Computed values

When the rhombohedral MnCo3Si4 (11-23) surface [R3] (slab: large) is calculated with r2SCAN meta-GGA, the adsorption energy E_ads of S at the r2SCAN level is -1.61 eV.